Simulation summary

ZrNb2C2 in Immm, (100) surface, 9.7 Å film by rVV10 -> computed band gap 0.00 eV
Ti3Pd5 in P4/mmm, Cd substituting for Pd (next to 5 Pd and 5 Ti), 5% Cd by mTASK -> DOS within ~0.4 eV of E_F 0.583 states/eV per atom
Ti2Nb3N5(001) in C2/m, no. 12, 19.4 Å thin film by WC -> DOS within ~0.2 eV of E_F 0.381 states/eV per atom
Pd9GaSn2 in I4mm, no. 107, neutral Ga_Sn defect (site 2 of 2), relative to the pure elements, supercell of 24 atoms by DFT-PBEsol -> formation enthalpy 0.00 eV